PET-MAD-S 1.6 (machine-learned potential) predicts that VWN2 (Imm2) (uniaxial strain ε = -3% along [100]) has an energy relative to the unstrained structure of 12.86 meV/atom and an axial stress under uniaxial loading (tensile positive) of -15.11 GPa.
PBEsol predicts that Cu2InAlO4 (P-3m1) (+1.6% (0001) biaxial strain) has an energy relative to the unstrained structure of 3.780 meV/atom and an average of the two in-plane principal stresses (tension taken as positive) of 3.450 GPa.
PBEsol predicts that AgCu2Al3O6 (C2/m) (-1.5% biaxial strain in (001), no Poisson relaxation) (remark: doubtful) has an energy relative to the unstrained structure of 6.498 meV/atom.
PBE predicts that In2GaAl2Sb5 (R3m) (+1% uniaxial strain along [1-100]) has an energy relative to the unstrained structure of 0.566 meV/atom and an axial stress under uniaxial loading (tensile positive) of 0.598 GPa.
PET-MAD-S 1.6 (machine-learned potential) gives layered perovskite Sr2MoO4 (uniaxial strain ε = +1.2% along [110]) an energy relative to the unstrained structure of 0.907 meV/atom and an axial stress under uniaxial loading (tensile positive) of 1.642 GPa.
PBE gives Sr3Zr2NbO9 (P-3m1) (+2.25% uniaxial strain along [11-20], other dimensions held) an energy relative to the unstrained structure of 5.600 meV/atom and an axial stress under uniaxial loading (tensile positive) of 5.485 GPa.
r2SCAN predicts that CdZnO2 (P3m1) (+1% (0001) biaxial strain) (remark: doubtful: it includes the strain energy of another functional's geometry) has an energy relative to the unstrained structure of 5.871 meV/atom.
MACE-MPA-0 (machine-learned potential) predicts that Li2AgAl3O6 (C2/m) (-0.8% biaxial strain in the (001) plane) has an energy relative to the unstrained structure of 0.941 meV/atom and an average of the two in-plane principal stresses (tension taken as positive) of -2.029 GPa.
PBEsol gives 2H-gallium antimonide (under +2.25% shear between [1-100] and [11-20]) an energy relative to the unstrained structure of 1.335 meV/atom and a shear stress of 0.689 GPa.
PBEsol predicts that a sheet of WSSe (biaxial in-plane strain ε = -0.75%) has an energy relative to the unstrained structure of 1.999 meV/atom and an average in-plane stress (tensile positive) of -1.307 N/m.
PET-MAD-S 1.6 (machine-learned potential) gives InGaAlSb3 (Imm2) (uniaxial strain ε = +0.5% along [001]) an energy relative to the unstrained structure of 0.102 meV/atom and an axial stress under uniaxial loading (tensile positive) of 0.214 GPa.
LDA gives RbAuSe (Cmcm) (+4.5% biaxial strain in (001), no Poisson relaxation) an energy relative to the unstrained structure of 16.46 meV/atom and an average of the two in-plane principal stresses (tension taken as positive) of 1.705 GPa.